Simulation summary

ordered Ba0.5Sr0.5Be2P2 [#65] by DFT (r2SCAN) → compression modulus 72 GPa